DFT results

r²SCAN run on BaAuBiSe3 (space group P21/m), (010) slab, 6.4 Å thick film (remark: doubtful: it includes the strain energy of another functional's geometry) finished: surface energy = 0.46 J m⁻²
MGGAC run on 2H-SiC (space group P63mc), hydrogen-for-silicon substitution, substitution level 1/24 (remark: doubtful) finished: 50th-percentile optical transition energy = 8.306 eV